crystal, space group, case, functional, remark, result
4H-SiC, P63mc, "(F_C–O_i) defect complex, energetically preferred configuration in each charge state", r2SCAN meta-GGA, not checked against measurements, lowest eigenvalue of the elastic dipole tensor in charge state 0 (positive for lattice expansion) 8.9 eV; median of the three elastic dipole tensor eigenvalues for the defect with charge 0 (positive when the crystal tends to expand) 13.5 eV; maximum eigenvalue of the elastic dipole tensor P_ij for q = 0 (positive = expansive) 22.6 eV
AlN, -, "vanadium interstitial defect, in the lowest-lying minimum on its diffusion path", HSE06 hybrid DFT, depends on the cell's size; a rival form or path lies close; the supercell may bias an open shell's anisotropy; not checked against measurements, "lowest principal value of the force dipole tensor at defect charge q = +2, Fermi level at the top of the valence band (positive when it dilates the crystal) 10.2 eV; P_2 (principal elastic dipole components ordered P_1 ≤ P_2 ≤ P_3, positive = expansive), q = +2, E_F = E_VBM 10.2 eV; highest principal component of the elastic dipole tensor, P_max (charge state +2, Fermi level at the valence band maximum, positive for expansion of the host) 19.3 eV"
tetragonal GeO2, -, "(Si_Ge–V_Ge) defect complex, energetically preferred configuration in each charge state", DD-r2SCAN, the supercell may bias an open shell's anisotropy; not checked against measurements, "lowest principal value of the force dipole tensor at defect charge q = -3, Fermi level at the top of the valence band (positive when it dilates the crystal) -4.3 eV; P_2 (principal elastic dipole components ordered P_1 ≤ P_2 ≤ P_3, positive = expansive), q = -3, E_F = E_VBM 7.9 eV; highest principal component of the elastic dipole tensor, P_max (charge state -3, Fermi level at the valence band maximum, positive for expansion of the host) 9.2 eV"
HfO2, Pca21, "vacancy of Hf, in its lowest form at each charge", HSE06 hybrid DFT, a doubtful state; not checked against measurements, "lowest principal value of the force dipole tensor at defect charge q = -4, Fermi level at the top of the valence band (positive when it dilates the crystal) 7.5 eV; P_2 (principal elastic dipole components ordered P_1 ≤ P_2 ≤ P_3, positive = expansive), q = -4, E_F = E_VBM 20.0 eV; highest principal component of the elastic dipole tensor, P_max (charge state -4, Fermi level at the valence band maximum, positive for expansion of the host) 20.7 eV"
GaAs, -, "Al_i center, in the lowest-lying minimum on its diffusion path", DFT (PBEsol), a rival form or path lies close; the same calculation in r2SCAN missed its lab check, "lowest principal value of the force dipole tensor at defect charge q = +1, Fermi level at the top of the valence band (positive when it dilates the crystal) 7.7 eV; P_2 (principal elastic dipole components ordered P_1 ≤ P_2 ≤ P_3, positive = expansive), q = +1, E_F = E_VBM 9.2 eV; highest principal component of the elastic dipole tensor, P_max (charge state +1, Fermi level at the valence band maximum, positive for expansion of the host) 9.2 eV"
m-ZrO2, -, "(C_O–F_O) defect complex, energetically preferred configuration in each charge state", r2SCAN meta-GGA, not checked against measurements, "lowest principal value of the force dipole tensor at defect charge q = -1, Fermi level at the top of the valence band (positive when it dilates the crystal) 5.7 eV; P_2 (principal elastic dipole components ordered P_1 ≤ P_2 ≤ P_3, positive = expansive), q = -1, E_F = E_VBM 6.9 eV; highest principal component of the elastic dipole tensor, P_max (charge state -1, Fermi level at the valence band maximum, positive for expansion of the host) 13.2 eV"
alpha-Al2O3, R-3c, "Ta_Al center, energetically preferred configuration in each charge state", DD-r2SCAN, the supercell may bias an open shell's anisotropy; not checked against measurements, lowest eigenvalue of the elastic dipole tensor in charge state 0 (positive for lattice expansion) 16.5 eV; median of the three elastic dipole tensor eigenvalues for the defect with charge 0 (positive when the crystal tends to expand) 19.6 eV; maximum eigenvalue of the elastic dipole tensor P_ij for q = 0 (positive = expansive) 19.6 eV
sinoite (Si2N2O), -, "(H_i–H_i) defect complex, energetically preferred configuration in each charge state", HSE06 hybrid DFT, not checked against measurements, lowest eigenvalue of the elastic dipole tensor in charge state 0 (positive for lattice expansion) 3.4 eV; median of the three elastic dipole tensor eigenvalues for the defect with charge 0 (positive when the crystal tends to expand) 3.9 eV; maximum eigenvalue of the elastic dipole tensor P_ij for q = 0 (positive = expansive) 6.2 eV
bixbyite In2O3, Ia-3, "P on O's site, in its lowest form at each charge", HSE06 hybrid DFT, not checked against measurements, "lowest principal value of the force dipole tensor at defect charge q = +1, Fermi level at the top of the valence band (positive when it dilates the crystal) 8.7 eV; P_2 (principal elastic dipole components ordered P_1 ≤ P_2 ≤ P_3, positive = expansive), q = +1, E_F = E_VBM 15.1 eV; highest principal component of the elastic dipole tensor, P_max (charge state +1, Fermi level at the valence band maximum, positive for expansion of the host) 28.0 eV"
alpha-quartz SiO2, -, "vanadium-on-Si substitution, energetically preferred configuration in each charge state", HSE06 hybrid DFT, not checked against measurements, "lowest principal value of the force dipole tensor at defect charge q = +1, Fermi level at the top of the valence band (positive when it dilates the crystal) -0.1 eV; P_2 (principal elastic dipole components ordered P_1 ≤ P_2 ≤ P_3, positive = expansive), q = +1, E_F = E_VBM 1.4 eV; highest principal component of the elastic dipole tensor, P_max (charge state +1, Fermi level at the valence band maximum, positive for expansion of the host) 1.6 eV"
HfSiO4, I41/amd, "interstitial In, in the lowest form on its migration path", DFT (PBEsol), a rival form or path lies close; not checked against measurements, "lowest principal value of the force dipole tensor at defect charge q = +3, Fermi level at the top of the valence band (positive when it dilates the crystal) 19.1 eV; P_2 (principal elastic dipole components ordered P_1 ≤ P_2 ≤ P_3, positive = expansive), q = +3, E_F = E_VBM 23.5 eV; highest principal component of the elastic dipole tensor, P_max (charge state +3, Fermi level at the valence band maximum, positive for expansion of the host) 34.7 eV"
zinc-blende SiGe, -, "P_i center, ordered alloy, lowest-energy configuration along the migration path", HSE06 hybrid DFT, a rival form or path lies close; not checked against measurements, "lowest principal value of the force dipole tensor at defect charge q = -1, Fermi level at the top of the valence band (positive when it dilates the crystal) 3.0 eV; P_2 (principal elastic dipole components ordered P_1 ≤ P_2 ≤ P_3, positive = expansive), q = -1, E_F = E_VBM 5.7 eV; highest principal component of the elastic dipole tensor, P_max (charge state -1, Fermi level at the valence band maximum, positive for expansion of the host) 21.2 eV"
Ru, -, "(Ga_Ru–V_Ru) defect complex, in the lowest-lying minimum on its diffusion path", RPBE, a rival form or path lies close; the same calculation in PBEsol missed its lab check, lowest principal elastic dipole moment (positive sign: defect expands the lattice) -6.4 eV; median of the three elastic dipole tensor eigenvalues (positive when the crystal tends to expand) -6.3 eV; maximum eigenvalue of the elastic dipole tensor P_ij (positive = expansive) -2.4 eV
MgO, -, "(F_O–Na_Mg) defect complex, energetically preferred configuration in each charge state", DD-r2SCAN, not checked against measurements, lowest eigenvalue of the elastic dipole tensor in charge state 0 (positive for lattice expansion) 4.1 eV; median of the three elastic dipole tensor eigenvalues for the defect with charge 0 (positive when the crystal tends to expand) 6.6 eV; maximum eigenvalue of the elastic dipole tensor P_ij for q = 0 (positive = expansive) 6.6 eV
ZrHfO4, Pc, "(V_O–V_O) defect complex, alloy with ordered site occupancies, energetically preferred defect structure taken separately for each charge", HSE06 hybrid DFT, the supercell may bias an open shell's anisotropy; not checked against measurements, "lowest principal value of the force dipole tensor at defect charge q = +1, Fermi level at the top of the valence band (positive when it dilates the crystal) -8.0 eV; P_2 (principal elastic dipole components ordered P_1 ≤ P_2 ≤ P_3, positive = expansive), q = +1, E_F = E_VBM -4.8 eV; highest principal component of the elastic dipole tensor, P_max (charge state +1, Fermi level at the valence band maximum, positive for expansion of the host) 0.3 eV"
cassiterite (SnO2), -, "(N_O–N_O) defect complex, energetically preferred configuration in each charge state", DD-r2SCAN, the supercell may bias an open shell's anisotropy; not checked against measurements, "lowest principal value of the force dipole tensor at defect charge q = +2, Fermi level at the top of the valence band (positive when it dilates the crystal) 3.1 eV; P_2 (principal elastic dipole components ordered P_1 ≤ P_2 ≤ P_3, positive = expansive), q = +2, E_F = E_VBM 8.6 eV; highest principal component of the elastic dipole tensor, P_max (charge state +2, Fermi level at the valence band maximum, positive for expansion of the host) 16.9 eV"
Si, -, "(N_Si–H_i) defect complex, energetically preferred configuration in each charge state", DD-r2SCAN, -, lowest eigenvalue of the elastic dipole tensor in charge state 0 (positive for lattice expansion) -16.5 eV; median of the three elastic dipole tensor eigenvalues for the defect with charge 0 (positive when the crystal tends to expand) -16.5 eV; maximum eigenvalue of the elastic dipole tensor P_ij for q = 0 (positive = expansive) 7.8 eV
GaN, -, "Pd_Ga center, energetically preferred configuration in each charge state", HSE06 hybrid DFT, not checked against measurements, "lowest principal value of the force dipole tensor at defect charge q = +1, Fermi level at the top of the valence band (positive when it dilates the crystal) -0.3 eV; P_2 (principal elastic dipole components ordered P_1 ≤ P_2 ≤ P_3, positive = expansive), q = +1, E_F = E_VBM 9.0 eV; highest principal component of the elastic dipole tensor, P_max (charge state +1, Fermi level at the valence band maximum, positive for expansion of the host) 9.0 eV"
β-Si3N4, P63/m, "(Mg_Si–V_N) defect complex, energetically preferred configuration in each charge state", r2SCAN meta-GGA, not checked against measurements, "lowest principal value of the force dipole tensor at defect charge q = +1, Fermi level at the top of the valence band (positive when it dilates the crystal) 13.0 eV; P_2 (principal elastic dipole components ordered P_1 ≤ P_2 ≤ P_3, positive = expansive), q = +1, E_F = E_VBM 14.3 eV; highest principal component of the elastic dipole tensor, P_max (charge state +1, Fermi level at the valence band maximum, positive for expansion of the host) 23.1 eV"
c-BN, -, "Cl_i center, in the lowest-lying minimum on its diffusion path", r2SCAN meta-GGA, not checked against measurements, "lowest principal value of the force dipole tensor at defect charge q = +1, Fermi level at the top of the valence band (positive when it dilates the crystal) 37.8 eV; P_2 (principal elastic dipole components ordered P_1 ≤ P_2 ≤ P_3, positive = expansive), q = +1, E_F = E_VBM 39.5 eV; highest principal component of the elastic dipole tensor, P_max (charge state +1, Fermi level at the valence band maximum, positive for expansion of the host) 72.6 eV"
hexagonal La2O3, P-3m1, "(V_La–V_O) defect complex, energetically preferred configuration in each charge state", DD-r2SCAN, not checked against measurements, "lowest principal value of the force dipole tensor at defect charge q = -1, Fermi level at the top of the valence band (positive when it dilates the crystal) 5.0 eV; P_2 (principal elastic dipole components ordered P_1 ≤ P_2 ≤ P_3, positive = expansive), q = -1, E_F = E_VBM 5.3 eV; highest principal component of the elastic dipole tensor, P_max (charge state -1, Fermi level at the valence band maximum, positive for expansion of the host) 6.7 eV"
C54-TiSi2, -, C_Si center, r2SCAN meta-GGA, not checked against measurements, lowest principal elastic dipole moment (positive sign: defect expands the lattice) -11.1 eV; median of the three elastic dipole tensor eigenvalues (positive when the crystal tends to expand) -6.0 eV; maximum eigenvalue of the elastic dipole tensor P_ij (positive = expansive) -1.6 eV
ZnGaInO4, P2/m, "(Li_Zn–Zn_Ga) defect complex, cation-ordered structure, lowest-energy configuration for each charge state", DD-r2SCAN, not checked against measurements, lowest eigenvalue of the elastic dipole tensor in charge state 0 (positive for lattice expansion) 1.7 eV; median of the three elastic dipole tensor eigenvalues for the defect with charge 0 (positive when the crystal tends to expand) 4.4 eV; maximum eigenvalue of the elastic dipole tensor P_ij for q = 0 (positive = expansive) 12.9 eV
CuAu-type GaInAs2, -, "V_In center, alloy with ordered site occupancies, energetically preferred defect structure taken separately for each charge", r2SCAN meta-GGA, not checked against measurements, "lowest principal value of the force dipole tensor at defect charge q = -1, Fermi level at the top of the valence band (positive when it dilates the crystal) -14.0 eV; P_2 (principal elastic dipole components ordered P_1 ≤ P_2 ≤ P_3, positive = expansive), q = -1, E_F = E_VBM -14.0 eV; highest principal component of the elastic dipole tensor, P_max (charge state -1, Fermi level at the valence band maximum, positive for expansion of the host) -3.5 eV"